Calculated properties

We ran an independent-particle absorption spectrum (r2SCAN+rVV10, shifted to HSE06's gap) on KB2PO6 in Cc (gap: HSE06, wavelength: 250, thickness: 500) and found that its calculated optical absorption edge minus bandgap is 0.64 eV, its n(250 nm) is 1.55 and its birefringence Δn at 250 nm is 0.044.
We ran an independent-particle absorption spectrum (r2SCAN, shifted to HSE06's gap) on LiGe2N3 in Cmc21 (gap: HSE06, wavelength: 589, thickness: 500) and found that its calculated optical absorption edge minus bandgap is 0.70 eV, its n(589 nm) is 2.23 and its birefringence Δn at 589 nm is 0.052.